{"compound": "WSi2", "space_group": "I4/mmm", "system": "P at a vacancy trap on the Si sublattice, P with 5 W and 9 Si neighbors, including Si vacancy formation, chemical potentials from gaseous P2 for P and the pure element for Si", "method": "RPBE on rescaled r²SCAN geometries", "remark": "not checked against measurements; vacancy energies converge slowly with the cell's size in this crystal", "E_sol (no ZPE) [eV]": -0.19, "solution energy with zero-point vibrational energy (ZPVE) evaluated at the r2SCAN level [eV]": -0.15}
{"compound": "N2H4 on Mo(321) with 3.0 preadsorbed (CH3)3CN per nm²", "system": "surface cell area 1.67 nm²", "method": "rev-vdW-DF2", "remark": "the layer has a lower arrangement that the search missed; the search may have missed a lower arrangement of the layer", "Bader charge on the adsorbate (net) [e]": 0.03, "work function change upon adsorption, ΔΦ [eV]": -0.40, "top harmonic vibrational frequency of the adsorbed species [1/cm]": 3378}
{"compound": "zinc-blende AlAs", "space_group": "F-43m", "system": "Te on As's site next to a vacancy of As, charge 0", "method": "r2SCAN meta-GGA", "remark": "leaves out electrons in basins with no nucleus", "atoms-in-molecules (AIM) charge of one aluminum atom 1.8 Å from the defect's center [e]": 1.03, "mean Bader charge per atom for 2 Al atoms lying 2.8 Å from the defect center [e]": 1.32, "mean Bader charge per atom for 2 Al atoms lying 3.4 Å from the defect center [e]": 1.97, "mean Bader charge per atom for 2 As atoms lying 3.5 Å from the defect center [e]": -1.99, "mean Bader charge per atom for 2 As atoms lying 3.6 Å from the defect center [e]": -1.99, "atoms-in-molecules (AIM) charge of one aluminum atom 3.8 Å from the defect's center [e]": 1.62}
{"compound": "Al(CH3CH(CH2)CH3)2Br adsorbed on the aluminum-terminated (110) face of D0₂₃-type ZrAl3", "method": "rev-vdW-DF2", "remark": "this method missed its lab check; some starts fell apart, so it may be short-lived", "adsorption energy E_ads (negative = bound) [eV]": -1.73, "formation energy taking Al(s), HBr(g), CH4(g) and H2(g) as the reference states [eV]": 2.27}
{"compound": "anatase (TiO2)", "system": "Zn_Ti, charge -1, spin 1/2, about C2v symmetry, nucleus: O with 2 Ti at 2.07 Å and 1 Zn at 2.21 Å, with the most spin", "method": "r²SCAN on HSE06 geometries", "remark": "this charge is never the stable one; in a test radical the isotropic part was over 25% off the all-electron value", "isotropic hyperfine interaction with the oxygen-17 nucleus [MHz]": -99.8, "¹⁷O anisotropic hfi parameter (A∥ − a)/2 [MHz]": -125}
{"compound": "hydroxylated α-Al2O3(0001), with 15.3 bridging OH per nm²", "system": "band of the Si-O stretch of O bonded to two Al and Si (one mode per cell) at the reacting site after the step O-H* + O-SiMe2(NMe2)* → (O)2SiMe2* + HNMe2 (earlier: SiMe2(NMe2)2 binds at O-H and loses NMe2 as HNMe2), 1.4 nm² cell", "method": "r²SCAN+rVV10", "remark": "not checked against measurements; the product may have lower forms", "infrared intensity I_⊥ (per cell, field perpendicular to the surface plane) [km/mol]": 140}
{"compound": "loss of the cyclo-CCHCHCHCH ligand from Rh(cyclo-CCHCHCHCH)(CH2CHCHCH2)* to the Rh(100) surface, leaving Rh(CH2CHCHCH2)*", "method": "harmonic transition-state theory on rev-vdW-DF2", "remark": "this method missed its lab check on barriers", "common logarithm of the rate constant of the back reaction in s⁻¹ per site, at 300 °C and unit coverages": 11.8}
{"compound": "Ge atom inserted into amorphous TiO2", "system": "charge: +4, configurational average over supercells", "method": "HSE06 on r²SCAN geometries", "remark": "not checked against measurements; a learned potential made the glass; a lower path may be missing", "barrier for 10 Å migration out of its deepest site [eV]": 2.93}